Simulation summary

When HCOOH* → HCO* + OH* on PF3-precovered Ir(111) (2.9 PF3/nm²) (A = 1.03 nm²) is calculated with harmonic transition-state theory on r2SCAN+rVV10//rev-vdW-DF2 (remark: the same calculation in rev-vdW-DF2 missed its lab check on clean surfaces' barriers), the log10 of the forward rate constant in s⁻¹ (200 °C) is 8.3, the log10 of the forward rate constant in s⁻¹ (300 °C) is 8.9, the log10 of the forward rate constant in s⁻¹ (400 °C) is 9.3 and the log10 of the backward rate constant in s⁻¹ (300 °C, per site at unit coverages) is 9.3.

We ran DFT-r2SCAN on C on Si's site at the C core of the basal 30° Shockley partial in carborundum (No. 186) (4H polytype, Burgers vector 1/3⟨1-100⟩, line along ⟨11-20⟩, glide plane (0001), core structure: glide set, with its core atoms paired along the line, one defect per 12.3 Å of line) and found that its distance from C to its nearest atom (at the core, charge 0) is 1.58 Å, its Löwdin charge of C (at the core, charge 0) is 0.10 e, its distance of its best site from the core's centre (charge 0) is 1.6 Å and its excess Voronoi volume of its best site in the clean core (charge 0) is -1.4 %.

We ran DFT-HSE06 on the Si_Hf–Y_Hf center in zircon-type hafnium(IV) silicate (charge 0, spin 1/2, about Cs symmetry, nucleus: Y with 8 O at 2.20 to 2.50 Å, part of the defect, 2.5 Å from the atom with the most spin) (remark: a lower, rearranged state exists; the isotropic part lacks core polarization) and found that its isotropic ⁸⁹Y hyperfine coupling a is 2.81 MHz and its axial ⁸⁹Y hyperfine coupling b (A∥ = a + 2b) is -0.07 MHz.

When polar orthorhombic (Pca21) Hf0.25Zr0.75O2 with Y on 12.5% of the cation sites and compensating vacancies on 3.12% of the O sites (stress-free, one quasi-random Zr21Hf7Y4O62 cell, uniform polarization reversal through the tetragonal structure) is calculated with DFT-PBEsol (remark: not checked against measurements; a more distorted form of the stress-free polar phase is lower), the switching barrier is 19.4 meV per formula unit, the energy of the reversed state relative to the start, with the dopants left in place is -6.3 meV per formula unit and the spontaneous polarization (half the charge switched along c) is 39.6 μC/cm².